According to r2SCAN, an O vacancy near the interface of ZrO2/SiO2 on the Si(001) substrate (1.0 Å into the amorphous ZrO2 from interface 3, the second interface of SiO2 with ZrO2, at a site bonded to 1 Si + 2 Zr, Fermi level at the VBM of Si, against O2 molecules) (remark: one site in one model; not checked against measurements) has a formation energy of the 0 charge state of 6.10 eV. According to HSE06 on r2SCAN geometries, ZnO (P63mc) with V on 6.25% of the Zn sites (2.6×10²¹ cm⁻³) (periodic array of neutral dopants, at the undoped r2SCAN lattice, no spin-orbit coupling) (remark: not checked against measurements) has a penetration of the Fermi level into the rigid conduction band of the undoped host filled with as many electrons of 1.760 eV and a DOS at the Fermi level in the rigid-band approximation (undoped host, same electron density) of 3.1e+21 per eV per cm³. At the ωB97M-V/SMD//B3LYP-D4 level, aqueous-phase scission of the aluminum–oxygen bond in AlCl2(H2O)-OAl(OH)2(H2O) (a molecular model for Al2O3) by the HF2⁻ ion (3 further explicit waters, etchant at 1 mol/L, a path on which the metal first binds the new group) (remark: this method missed its lab check; includes the metal's uptake of water; the metal may hold too few waters; forms with a further bridge, which can be much lower, were left out) shows a ΔE_elec of the product complex vs. separated reactants of -150.6 kJ mol⁻¹. According to DD-PBE0 on HSE06 geometries, a Bi-on-Al substitution in α-aluminium oxide (charge -1, spin 1/2, about C3 symmetry, nucleus: O with 3 Al at 1.80 to 1.91 Å, 2.6 Å from the atom with the most spin, mean of 3 alike) has an isotropic ¹⁷O hyperfine constant A_iso of -54.7 MHz, a ¹⁷O dipolar hyperfine coupling T (A∥ = a_iso + 2T) of -7.25 MHz, a ¹⁷O quadrupolar coupling constant CQ of 3.10 MHz and a Voronoi spin population of the atom of 0.059 electrons. According to DD-PBE0 on HSE06 geometries, C(O)–Zr(Si) in alpha-quartz silicon dioxide (charge +1, spin 1/2, about C1 symmetry, nucleus: O with 1 C at 1.35 Å and 1 Si at 1.65 Å, 1.35 Å from the atom with the most spin) (remark: a lower, rearranged state exists) has an isotropic ¹⁷O hyperfine constant A_iso of -19.8 MHz, a ¹⁷O dipolar hyperfine coupling T (A∥ = a_iso + 2T) of -22.6 MHz, a ¹⁷O quadrupolar coupling constant CQ of -9.76 MHz and a Voronoi spin population of the atom of 0.120 electrons. According to r2SCAN, a Ga atom (bonded to 4 O; 2.79 Å from the defect) at an O vacancy (charge +2; the missing O was bonded to 3 Ga; nearest metals Ga at 1.9 Å, Ga at 2.6 Å, Ga at 2.8 Å, Ga at 3.0 Å and Ga at 3.0 Å) in amorphous Ga-Zn oxide (Ga:Zn = 5:1) (remark: not checked against measurements; a learned potential made the glass; includes a lasting rearrangement of the glass; without the cell's charged background, about 0.2 eV higher per unit of positive charge; with the core hole its sign may differ) has a Ga 1s XPS binding energy shift (initial-state approximation) referenced to the mean of all Ga sites in the defect-free film of 0.06 eV and an initial-state ΔBE(Ga 1s) vs. the same atom without the defect of 0.10 eV. At the rev-vdW-DF2 level, NH2 on Se's site in free-standing monolayer 2H-WSe2 (remark: such values missed their lab check) shows a charge-state transition level (0/1-) under the CBM of -0.11 eV. According to r2SCAN ΔSCF, Sn(Si)–Te(Si) in silicon-I (charge 0, atom: Te with 3 Si at 2.63 to 2.66 Å and 1 Sn at 2.85 Å, part of the defect) (remark: such values missed their lab check, which had only other elements; one k-point can split like atoms by about 0.3 eV; less sure, as charge may have moved towards the hole) has a Te 3d core-level binding energy shift relative to substitutional Te on the Si site in charge state +2 of -1.36 eV and a final-state contribution to the Te 3d core-level shift relative to Te on the Si site in charge state +2 of -0.18 eV. According to DD-r2SCAN, substitutional vanadium on the Ge site in rutile germania [P42/mnm, #136] (in its lowest form at each charge) (remark: the supercell may bias an open shell's anisotropy; not checked against measurements) has a change in formation energy per unit tensile biaxial strain in the (001) plane for charge state -1 with the Fermi level at the valence band maximum of -74 meV/% and a dE_f/dε (uniaxial stress ∥ [100], tensile ε > 0, q = -1, EF = E_VBM) of -19 meV/%. According to r2SCAN, In(Ga)–Ti(Ga) in beta-gallium(III) oxide (charge +1, on the Ga site with 6 O at 1.94 to 2.07 Å, atom: In with 6 O at 2.06 to 2.22 Å, part of the defect) has an In Bader charge q (ground state) of 1.98 e. At the HSE06 level, N(O)–Si(Hf) in HZO [Pc, #7] (polar orthorhombic phase, Hf and Zr in alternate (001) planes, charge 0, spin 1/2, on the O site with 2 Hf and 1 Zr at a mean 2.11 Å, about C1 symmetry, nucleus: Zr with 6 O at 2.11 to 2.31 Å and 1 N at 2.32 Å, 2.32 Å from the atom with the most spin) (remark: this charge is never the stable one; the isotropic part lacks core polarization) shows an anisotropic component (A∥ − A_iso)/2 of the ⁹¹Zr hyperfine tensor of 0.49 MHz. According to optB88-vdW//rev-vdW-DF2, SiH3Cl on EtCp-precovered (1.9 nm⁻²) Co/Si-terminated CoSi(100) (1.56 nm² cell) (remark: the same calculation in rev-vdW-DF2 missed its lab check on clean surfaces; it may split as it lands) has an adsorption energy E_ads (negative = bound) of -1.61 eV. According to r2SCAN, rhodium interstitial in amorphous hydrogenated silicon, 10 at.% hydrogen (charge +1, Fermi level at mid-gap, mean over cells' lowest sites) (remark: not checked against measurements; a learned potential made the glass; the glass settled further in some cells) has a solution energy referenced to bulk Rh of -1.40 eV and a solution energy relative to a free Rh atom of -6.81 eV. At the optB88-vdW//rev-vdW-DF2 level, the reaction cyclo[CCH2CH2CHCCHCH2CH]* → cyclo[CCHCH2CHCCHCH2CH]* + H* on Pt(111) (remark: the same calculation in rev-vdW-DF2 missed its lab check) shows an activation energy from the adsorbed reactant of 0.90 eV. According to r2SCAN, an interstitial Ta atom in fluorinated silicate glass (SiOF) containing 7% F (charge +3, mean over cells' lowest sites) (remark: this method missed its lab check; the glass is a bond-switching model) has a dNN of Ta of 1.93 angstrom. At the HSE06 on r2SCAN geometries level, a Ga atom (neighbours O at 1.78, 1.85 and 1.95 Å; H at 1.53 Å; nearest metal Ga at 3.17 Å; 1.53 Å from the defect) at an O vacancy holding two H (charge 0; as two H on metals; the missing O was bonded to 1 In and 2 Ga; nearest metals Ga at 1.6 Å, Ga at 2.1 Å, In at 2.4 Å, Ga at 3.2 Å and Ga at 3.6 Å) in a-In-Ga-O (cation ratio In:Ga = 1:5) (remark: such values missed their lab check; a learned potential made the glass; the sign means little, as η is near 1) shows a gallium-71 quadrupolar coupling C_Q of -28.3 MHz and an asymmetry ηQ of the quadrupole coupling tensor of 0.92. At the PBEsol ΔSCF on r2SCAN geometries level, Li(Be)–V(O) in wurtzite beryllia (charge +1, atom: Li with 3 O at 1.77 to 1.80 Å, part of the defect) (remark: such values missed their lab check, which had only other elements) shows a Li 1s core-level binding energy shift relative to substitutional Li on the Be site in charge state -1 of 2.37 eV. At the DD-PBE0 on HSE06 geometries level, a Rh(Si) center in 4H-silicon carbide [P63mc, #186] (4H polytype, charge 0, spin 1/2, on the hexagonal site of Si, about Cs symmetry, nucleus: C with 3 Si at 1.84 to 1.85 Å and 1 Rh at 2.06 Å, 2.06 Å from the atom with the most spin) shows an isotropic ¹³C hyperfine coupling constant of 42.9 MHz, a dipolar ¹³C hyperfine coupling constant T (A∥ = a_iso + 2T) of 16.7 MHz and a Voronoi spin population of the atom of 0.183 electrons. At the r2SCAN level, an O atom (bonded to 3 In and 1 Zn; 3.49 Å from the defect) at an O vacancy holding one H (charge -1; as H on metal; the missing O was bonded to 3 In; nearest metals In at 2.0 Å, In at 2.1 Å, In at 2.3 Å, In at 3.1 Å and In at 3.3 Å) in amorphous mixed oxide of indium, gallium and zinc in the atomic proportions 4:1:1 (remark: not checked against measurements; a learned potential made the glass; metals trap two of the electrons, and in HSE06 such forms are almost never as stable as charge +1; includes a lasting rearrangement of the glass; without the cell's charged background, about 0.2 eV higher per unit of positive charge; with the core hole its sign may differ) shows an O 1s XPS binding energy shift (initial-state approximation) referenced to the mean of all O sites in the defect-free film of 0.16 eV and an initial-state ΔBE(O 1s) vs. the same atom without the defect of 0.00 eV. At the PBEsol level, copper atoms randomly occupying nickel lattice sites in nickel monosilicide [Pnma, #62] (3.1 per 100 lattice sites, or 6% of the Ni sites) shows a root mean square deviation (RMSD) of atomic positions from the lattice sites of 0.04 angstrom and a maximum principal strain of any cell against the equal-volume ideal crystal, uncertainty up to 2 percentage points of 2.3 %. According to one-shot HSE06 on r2SCAN+rVV10 orbitals and geometries, a free-standing Hf0.5Zr0.5O2 slab (parent phase: monoclinic P21/c, orientation: (-111), cation layers: 6) (Hf and Zr in alternate planes, bare, doped with 1 Ba for Hf and 1 O vacancy per 44 Å² cell, dopants in the outermost cation layer) (remark: not checked against measurements; the k-mesh can miss a band edge) has an ionization potential (IP) at the face nearest the dopants of 5.75 eV, an ionization potential on the side away from the dopants of 7.59 eV, an electron affinity (EA) at the face closest to the dopants of 0.61 eV, an EEA at the face opposite the dopant side of 2.45 eV and a theoretical band gap (counting any surface states) of 5.13 eV. At the HSE06 ΔSCF level, a Si atom (bonded to 2 O at 1.62 to 1.63 Å, 1 N at 1.73 Å and 1 Si at 2.38 Å; 1.4 Å from the defect's centre; 0.5 Å into the amorphous SiO2 from the interface) at an O vacancy (charge 0; 0.4 Å into the amorphous SiO2 from the interface) in a stack of SiO2-covered Si3N4 (remark: atoms' shifts narrowly missed their lab check; one small model of the interface; the frozen core made Si's shifts 12% too large in test molecules) shows a Si 2p binding energy shift with respect to the same atom without the defect of -0.52 eV. According to r2SCAN ΔSCF on r2SCAN+rVV10 geometries, an N atom (in C6H16HfN2; bonded to 2 C and Hf, and to Ga of the surface) of the adsorbed product of the step O-H* + O-Hf(NEtMe)3* → (O)2Hf(NEtMe)2* + HNEtMe (earlier: Hf(NEtMe)4 binds at O-H and loses NEtMe as HNEtMe) on amorphous InGaZnO4 with a surface OH density of 6.9 nm⁻² (coverage 0.86 per nm²) (remark: not checked against measurements; one small patch, and a learned potential made the glass; the surface is metastable, as it has a lower form; the product may have lower forms) has a ΔBE(N 1s) relative to N bonded to 2 C and 1 Hf in Hf(NEtMe)4(g) of 1.05 eV, an initial-state component of the N 1s XPS chemical shift relative to nitrogen bonded to 2 C and Hf in gaseous tetrakis(ethylmethylamido)hafnium of 2.03 eV and a final-state contribution to the N 1s core-level shift relative to N bonded to 2 C and Hf in gas-phase Hf(NEtMe)4 of -0.98 eV. At the HSE06 level, interstitial Mo in ZrSiO4 [I41/amd] shows a nearest-neighbour distance dNN of Mo (neighbour: O), charge +6 of 1.72 angstrom, a nearest-neighbour distance dNN of Mo (neighbour: O), charge +5 of 1.73 angstrom, a nearest-neighbour distance dNN of Mo (neighbour: O), charge +4 of 1.83 angstrom, a nearest-neighbour distance dNN of Mo (neighbour: O), charge +3 of 2.01 angstrom, a nearest-neighbour distance dNN of Mo (neighbour: O), charge +2 of 2.07 angstrom and a nearest-neighbour distance dNN of Mo (neighbour: O), charge +1 of 2.13 angstrom. At the RPBE level, Pt diffusion along the Σ5 (210)[001] symmetric tilt grain boundary in fcc Rh (remark: the same calculation in r2SCAN missed its lab check) shows a segregation energy relative to the most stable site in bulk Rh (negative = favourable) of -0.25 eV. At the r2SCAN+rVV10 level, the etch step *Ga + *AsH + HCl(g) + H2O(g) → *Ga-Cl + *AsH-H + H2O(g) (HCl splitting its H-Cl bond over Ga and AsH, with H2O as the proton's relay) on GaAs(110), with one OH on each top Ga and one H on each top As (1.35 nm² cell) (remark: the surface is metastable, as it has a lower form) shows a zero-point correction to the co-adsorption energy of both molecules before reaction of 0.17 eV and a zero-point correction to ΔEr, non-interacting reactants to non-interacting products of 0.08 eV. At the ωB97M-V/SMD//B3LYP-D4 with 12 explicit outer waters plus a DLPNO-CCSD(T) correction found without them level, [Hf(C2H3O2)(OH)(H2O)4]²⁺ + H2O ⇌ [Hf(C2H3O2)(OH)2(H2O)4]⁺ + H⁺ (aq) (ligand, in any protonation state: acetate) (remark: the same calculation in ωB97M-V/SMD missed its lab check; the method's mean absolute error on like measurements is 1.9 log units) shows a pK_a at 25 °C of 4.8. At the r2SCAN+rVV10 level, a germanium dangling bond with two O back-bonds and one Ge back-bond near the GeO2/Ge(001) interface (model no. 2) (1.1 Å into the amorphous GeO2 from interface 1, total charge 0, reaction: Ge-H + H2O → Ge-OH + H2) (remark: one path at one site in one model; an end point may not be fully relaxed; not checked against measurements) shows an ETS − EIS of 1.60 eV, an ETS − EFS of 1.27 eV and a reaction energy (negative = exothermic) of 0.32 eV. According to LAK on r2SCAN geometries, an In atom (bonded to 5 O; to 6 O without the defect; 2.52 Å from the defect) at an O vacancy (charge +2; the missing O was bonded to 3 In and 1 Ga; nearest metals In at 2.2 Å, In at 2.3 Å, Ga at 2.4 Å, In at 2.5 Å and In at 3.3 Å) in amorphous mixed oxide of indium, gallium and zinc in the atomic proportions 2:1:1 (remark: such values missed their lab check, which had only other elements; a learned potential made the glass) has a quadrupole coupling constant C_Q of ¹¹⁵In of -141 MHz. According to r2SCAN-D4//ωB97X-D3(BJ), the reactant complex of the gas-phase abstraction Al(CH3)2Cl + O → Al(CH2)(CH3)Cl + OH (triplet) (remark: not checked against measurements) has an enthalpy relative to the separated reactants at 298 K of -182.8 kJ mol⁻¹. According to ωB97X-D3(BJ), gaseous Cr(CO)4(N2)⁻ (doublet, anion of: tetracarbonyl(dinitrogen)chromium) has a zero-point energy of 1.131 eV. According to r2SCAN on r2SCAN+rVV10 geometries, a surface O atom (bonded to 2 Ti, and to Si of the adsorbate; 1.1 Å below the adsorbate-free surface's top heavy atom) beside intact adsorbed SiF4 on TiO2(001) (anatase, hydroxylated, terminal OH at 4.7 nm⁻²) (coverage 0.78 per nm²) (remark: the real surface's full reconstruction is left out) has a ground-state QTAIM charge of O of -1.40 e and a QTAIM charge of O in the presence of the core hole, including the hole's charge of -0.84 e.